When trigonal AgMgScF6 (P-31c) is calculated with r2SCAN, the effective hole mass parallel to the ab plane is 12 m0 and the m*h,∥c is 7.4 m0.
We ran r2SCAN on orthorhombic La6AgAl5 (Cmmm) and found that its ρλ product along the least favorable axis is 30.1 ×10⁻¹⁶ Ω m².